Ac$_2$O$_2$S (P$\bar{3}$m1) (temperature: 300) was studied in r2SCAN meta-GGA, where its phonon thermal conductivity along the c axis at 300 K from r2SCAN Boltzmann transport calculations equals 8.63 W/m·K.
Within r²SCAN+rVV10, InBiN$_2$ (Pnma) is found to have a formation energy per atom of 0.22 eV per atom.